DFT results

crystal & space group & system & method & remark & result \\
\hline
solid Mn(C5H5)(C3F4)(CO)2 (C3F4 has SMILES FC(F)=C=C(F)F) & - & molecular crystal, sp. gr. P-1, Z(primitive) = 2 & r²SCAN+rVV10//rev-vdW-DF2 & the same calculation in rev-vdW-DF2 missed its lab check on differences between like compounds; melting and decomposition are ignored & base-10 logarithm of the vapor pressure in Pa at 0 °C -2.9; base-10 logarithm of the vapor pressure in Pa at 25 °C -1.2; base-10 logarithm of the vapor pressure in Pa at 50 °C 0.1; base-10 logarithm of the vapor pressure in Pa at 100 °C 2.3; sublimation temperature at 1 Torr vapor pressure 368 K \\
complex of PtH3F3 with BH2F formed when PtH2F4 and BH3 exchange ligands in the gas phase & - & singlet spin state & PBE0-D3(BJ)//ωB97X-D3(BJ) & not checked against measurements; strong spin-orbit coupling is left out & H(298 K) − ΣH(free reactants, 298 K) -253.0 kJ mol⁻¹ \\
ferroelectric LiNbO3 & R3c & Mo on Li's site & DD-RSH-CAM & less sure for a partly filled d or f shell; a charge may not be stable & (0/1-) CTL below the CBM 0.83 eV \\
clean Ge(001)-2×1 & - & gain peak (mostly the symmetric Ge-H stretch of GeH3 bonded to Ge) in the infrared difference spectrum (after less before, reacting groups only, field normal to the surface, 20 cm-1 line width) of the step GeH4(g) → GeH3* + H* (at the two atoms of one dimer (bare Ge and bare Ge)), 2.6 nm² cell & r²SCAN+rVV10 & not checked against measurements; the product may have lower forms & ΔI_IR gained per cell (equal-height single line) 32 km/mol \\